Simulation summary

At the HSE06 on r²SCAN geometries level, an In atom (neighbours O at 2.08, 2.15, 2.25 and 2.30 Å; nearest metal Zn at 2.91 Å; 3.59 Å from the defect) with the most spin in its sphere at an O vacancy holding one H (charge 0; as H on metal; the missing O was bonded to 2 In and 1 Ga; nearest metals Ga at 1.7 Å, In at 2.6 Å, Ga at 2.9 Å, Zn at 3.2 Å and Ga at 3.5 Å) in low-density amorphous InGaZnO4 (5.53 g/cm³) (remark: a learned potential made the glass; it may ionize in a larger cell; this form is never the stable one in HSE06) shows an atomic s spin population ρs in the PAW sphere of 0.184 electrons, a p-orbital spin population in the atom's PAW sphere of 0.049 electrons and a d component of the site-projected spin magnetisation (PAW sphere) of 0.000 electrons.